Computed values

- OH-terminated amorphous SiO2 (4.1 OH nm⁻²), reaction O-[C3H9Si]* + Hf(NEtMe)4 → O-Hf(NEtMe)3* + [C3H9Si]NEtMe (Hf(NEtMe)4 = tetrakis(ethylmethylamido)hafnium) at a full inhibitor layer of (dimethylamino)trimethylsilane (bound by SiMe3(NMe2) + H* → SiC3H9* + C2H7N; 2.8 per nm²), less one molecule per cell,, A = 1.45 nm², P = 10 Pa: transition-state theory on ωB97M-V//r2SCAN+rVV10 (remark: not checked against measurements; one patch of a glass that a learned potential made; the slab has a lower form; with estimated vibrations) log10[k(250 °C)/s⁻¹] for the adsorbed precursor state reacting -11.3
- monoclinic zirconium(IV) oxide, O-site S, O site with 3 Zr ligands, mean bond length 2.09 Å, net spin moment 0 μB when the charge is 0 and 1 μB when it is -1: DD-r2SCAN (remark: the host also self-traps holes; such values missed their lab check) vertical luminescence energy for valence-band hole capture, initial defect charge -1 4.66 eV
- polar Pca2₁ phase of HfO2 with 25 cat.% Ti, fully relaxed Hf24Ti8O64 supercell, one special quasi-random structure: DFT (LDA) (remark: not checked against measurements) cell length a 5.128 angstrom, b-axis lattice constant 4.897 angstrom, c lattice parameter 4.936 angstrom
- gaseous GaF3⁻, doublet, anion of: gallium trifluoride: ωB97X-D3(BJ) energy of zero-point vibrations 0.140 eV
- amorphous InGaZnO4 generated with a cooling rate of 3 K/ps, O atom (bonded to 1 In, 1 Ga and 2 Zn; 2.90 Å from the defect) at an O vacancy holding two H (charge 0; as two H on metals; the missing O was bonded to 2 In, 1 Ga and 1 Zn; nearest metals Ga at 1.7 Å, Zn at 2.0 Å, In at 2.2 Å, In at 2.6 Å and Zn at 3.3 Å): LAK on r2SCAN geometries (remark: such values missed their lab check; a learned potential made the glass) ¹⁷O quadrupole coupling C_Q (eQV_zz/h) 2.03 MHz
- cyclo[C(C(C)(CH3))CHCHC(CH)CHCH]* on Ru(10-11): rev-vdW-DF2 q_ads (Bader) -1.18 e, Δφ on adsorption at 1.59 nm² per adsorbate -0.68 eV, harmonic ν_max of the adsorbate 3067 cm⁻¹
- AlBrI2 adsorbed on the Al-terminated Al3Ti(110) surface: r2SCAN+rVV10//rev-vdW-DF2 (remark: the same calculation in rev-vdW-DF2 missed its lab check) adsorption energy (negative values indicate binding) -2.41 eV, formation energy ΔEf with respect to solid aluminum and gaseous HBr, HI and H2 -5.35 eV
- near-interface H interstitial in Si4O5N2/Si(001), 2.4 Å into the Si from interface 1, bonded to 2 Si at charge +1, bonded to 1 Si at charge -1: hybrid DFT (HSE06) (remark: one site in one model; its depth differs with its charge; this method missed its lab check) effective correlation energy U_eff at charge state 0 -0.31 eV
- OH-terminated amorphous HfO2 (6.7 OH nm⁻²), reaction SiMe3(NMe2) → SiMe3* + NMe2* (with further changes of bonds; SiMe3(NMe2) = (dimethylamino)trimethylsilane), A = 1.19 nm², P = 10 Pa: transition-state theory on optB88-vdW//r2SCAN+rVV10 (remark: r2SCAN+rVV10 missed its lab check on sticking probabilities; one patch of a glass that a learned potential made; with estimated vibrations) log10[k(250 °C)/s⁻¹] for the adsorbed precursor state reacting -2.6
- Si(001)-(2×1):H surface with SB steps of the rebonded type, bare only at the reaction site, reaction GeH3SiH3(g) → GeH2SiH3* + H* (dissociative adsorption) at two neighbouring rebonded atoms at a step's foot (bare Si and bare Si), surface cell area 4.73 nm²: rev-vdW-DF2//r2SCAN+rVV10 (remark: not checked against measurements) precursor-state adsorption energy before reaction (negative = bound) -0.67 eV, energy change on going from the separated reactants to the product -2.71 eV
- amorphous phase of Ga2O3, one H2 molecule, most stable site in a single supercell, center 2.66 Å from the nearest unperturbed host atom, shortest guest–host distance d(H–O) = 2.35 Å, static: r2SCAN+rVV10 (remark: a learned potential made the glass; for the intact gas, which may also react with the glass) QTAIM charge of the molecule -0.01 e, internuclear distance of the molecule's bond 0.751 angstrom, maximum host-atom displacement 0.04 angstrom, strain energy of the glass network 0.01 eV
- orthorhombic IrNaO3 (space group Cmcm, No. 63), r2SCAN-relaxed structure, a < c < b: DFT (r2SCAN) specific Sharvin conductance, (001) plane 0.441 ×10¹⁵ S/m², specific Sharvin conductance, (100) plane 0.663 ×10¹⁵ S/m², specific Sharvin conductance, (010) plane 0.0452 ×10¹⁵ S/m², specific Sharvin conductance, (110) plane 0.635 ×10¹⁵ S/m², specific Sharvin conductance, (101) plane 0.677 ×10¹⁵ S/m², specific Sharvin conductance, (011) plane 0.364 ×10¹⁵ S/m²
- gaseous Si(NEtMe)(OMe)2⁻, singlet, anion of: (ethylmethylamido)dimethoxosilicon: ωB97X-D3(BJ) energy of zero-point vibrations 5.292 eV
- organosilicate glass (SiCOH) with 25% of its bridges as Si-CH2-Si (Si32C16O48H32 model), one Kr atom, lowest-energy site in one cell, centered 3.05 Å from the nearest atom of the pristine glass, shortest contact Kr–H 3.11 Å: r2SCAN+rVV10 (remark: not checked against measurements; the glass is a bond-switching model) E(host + dissolved gas) − E(host) − E(free gas) -0.30 eV, vibrational zero-point contribution to the solution energy E_sol 0.00 eV
- cubic germanium (space group Fd-3m, No. 227), sheared along [-1-12] on (111), cell otherwise free to relax: DFT (r2SCAN) (remark: this method missed its lab check; in r2SCAN an instability sets in before the peak) theoretical shear strength at the first true-stress peak 9.67 GPa, ratio of ideal shear strength to shear modulus 0.209
- the gas-phase reaction Sn(nPr)Cl3 → SnCl3 + nPr: PBE0-D3(BJ) length of the Sn-C bond to the dissociating ligand before dissociation 2.136 angstrom, summed Wiberg-Mayer bond order to the departing ligand 0.84, reciprocal of the compliance constant of the bond that breaks 203 N/m, net Bader charge on the leaving group in the reactant -0.19 e, De (frozen fragment geometries) 303 kJ/mol
- clean (111) surface of copper, reaction Hf(NMe2)4 → C8H23HfN4* + H* (by C-H scission; Hf(NMe2)4 = tetrakis(dimethylamido)hafnium) at a full inhibitor layer of butylphosphonic acid (bound by BuPO3H2 → PC4H10O3* + ½ H2; 5.4 per nm²), 1.48 nm² surface unit cell: r2SCAN+rVV10 (remark: not checked against measurements; a surface atom is drawn up, over an unknown barrier; from a constrained structure, not a true saddle) transition-state energy relative to the separated reactants 3.43 eV, activation barrier from the adsorbed state 3.97 eV
- amorphous multicomponent oxide with In, Ga and Zn cations in a mole ratio of 5:1:6, O atom (bonded to 3 In at 2.03 to 2.09 Å), quenched sample no. 4, free of defects: DFT (r2SCAN) (remark: such values missed their lab check; a learned potential made the glass) ¹⁷O quadrupole coupling C_Q (eQV_zz/h) 3.48 MHz, EFG asymmetry parameter η 0.67
- gas-phase ion-pair formation e⁻ + In(MeCp)Me → InMe⁺ + MeCp⁻ + e⁻: PBE0-D3(BJ)//ωB97X-D3(BJ) (remark: not checked against measurements) thermochemical threshold Eth(0 K) 6.86 eV
- wurtzite AlN:Ge with 12.5% cation-site substitution and 4.17% of cation sites vacant for charge compensation, fully relaxed Al40Ge6N48 supercell, one special quasi-random structure: DFT (PBEsol) static relative permittivity εr normal to c at constant strain 8.68, κ33 (static, fixed strain) 10.42
- an isolated pair of neutral B and La atoms, lowest electronic state found, positive if the La end is positive: scalar-relativistic r2SCAN electric dipole moment μ(r = 0.45 Å) 4.47 D, electric dipole moment μ(r = 0.5 Å) 3.01 D, electric dipole moment μ(r = 0.6 Å) 1.16 D, electric dipole moment μ(r = 0.7 Å) -0.26 D, electric dipole moment μ(r = 0.8 Å) 1.51 D, electric dipole moment μ(r = 0.9 Å) 3.24 D
- self-trapped holes (a peroxide at charge +2) in amorphous Ga-Zn oxide (Ga:Zn = 2:1), on atoms within a few Å of an O site at the top of the valence band, originally bonded to Ga at 1.82 Å, Zn at 1.90 Å, Zn at 1.93 Å: DFT (r2SCAN) (remark: a learned potential made the glass; not checked against measurements, and a related check on crystals missed; a single hole may be bound too weakly; one site in one model; the holes would rather be in the valence band) double donor level (2+/1+) below Ec 2.32 eV, donor level (1+/0) below Ec 2.27 eV, double donor level (2+/1+) above Ev -0.23 eV, donor level (1+/0) above Ev -0.17 eV
- GeH2(OH)–SnH3 + H2O (aqueous Ge–Sn cleavage, GeSn cluster model), model with 3 extra explicit waters, reacting directly in pure water without forming an adduct: B3LYP-D4/C-PCM (remark: this method missed its lab check) free-energy increase ΔG at 25 °C between the two states identified by ωB97M-V as setting the barrier 118.7 kJ/mol
- F-43m InAs containing 6.6×10²⁰ cm⁻³ of Si_As defects (3.7% of As sites), periodically arranged neutral impurities, cell dimensions from r2SCAN+rVV10 for the undoped crystal, no spin-orbit interaction: LAK on r2SCAN geometries (remark: the same calculation in HSE06 missed its lab check) calculated ΔEg (undoped host, same hole density, jellium background) 0.005 eV, optical bandgap increase of the undoped host with as many holes in a homogeneous neutralizing background 0.387 eV, optical effective mass of the undoped host with the same number of holes in a jellium background 0.497 m_e, bare plasma frequency ωp of the pristine host at equal hole density in a uniform neutralising background 1.35 eV
- interstitial H near the interface of SiO2 on Si(001) (model 2), 0.4 Å into the Si from interface 2, bonded to 2 Si at charge +1, bonded to 1 Si at charge -1, Fermi level at the VBM of Si, against H2 molecules: HISS (remark: one site in one model; not checked against measurements) defect formation energy in charge state 0 1.25 eV, defect formation energy in charge state -1 2.36 eV
- second intermediate in the aqueous cleavage of the Si-N bond of Si(NHSiH3)(OSiH3)(OH)-NHSiH3 (a cluster model of silicon oxynitride) by acid hydrolysis with H3O⁺, 3 further explicit waters, etchant at 1 mol/L, associative path; at this point: adduct: B3LYP-D4/C-PCM silicon–nitrogen separation along the bond to the leaving group 2.046 angstrom
- reaction Ga(NH2)3(g) → Ga(NH2)2(g) + NH2(g): PBE0-D3(BJ)//ωB97X-D3(BJ) (remark: not checked against measurements) bond dissociation energy (BDE) at 0 K 3.68 eV
- GaAs (F-43m) with 6.25% of the As atoms replaced by Te (1.4×10²¹ cm⁻³), periodic neutral impurities, r2SCAN lattice of the undoped host, spin-orbit coupling neglected: LAK on r2SCAN geometries (remark: the same calculation in HSE06 missed its lab check; the sampled k-points may miss some valleys) increase in the optical gap ΔEg,opt (undoped host, equal electron density in jellium) 0.743 eV, m*_opt (undoped host + jellium, same electron concentration) 0.248 m_e, intraband plasma frequency of the pure host at equal electron doping with a homogeneous neutralizing background 2.76 eV
- gaseous GeH(OMe), name: hydrido(methoxo)germanium: ωB97X-D3(BJ) energy of zero-point vibrations 1.322 eV, lowest harmonic vibrational wavenumber 132 cm⁻¹, harmonic wavenumber of the highest-frequency mode 3115 cm⁻¹
- the gas-phase dissociation ReOCl2⁺ → ReOCl⁺ + Cl: ωB97M-V//ωB97X-D3(BJ) (remark: not checked against measurements; a ground state's spin is unsure) fragmentation energy at 0 K 4.22 eV
- orthorhombic OsW2B2 (space group Pnnm, No. 58), after r2SCAN structural relaxation, unit cell with c < a < b: LAK ρ₀λ product along a (constant mean free path approximation) 19.4 ×10⁻¹⁶ Ω m², (ρ₀λ)_b, constant mean free path 14.7 ×10⁻¹⁶ Ω m², ρ₀λ product along c (constant mean free path approximation) 10.8 ×10⁻¹⁶ Ω m², ρλ product (constant mean free path, from the direction-averaged conductivity) 14.1 ×10⁻¹⁶ Ω m²
- 4H-carborundum (space group P63mc, No. 186), C-site Nb, 4H, C(k) site, q = +2, 1 unpaired e⁻, off-center Nb: DFT (PBEsol) (remark: from a small supercell, whose images affect the defect strongly) d(Nb–Si) for the 4th closest Si atom among the neighbours of Nb and of its initial site 2.67 angstrom, radial force constant for the 4th shortest Nb–Si contact (counting Si atoms neighbouring Nb or its unrelaxed site) 4.6 eV/Å²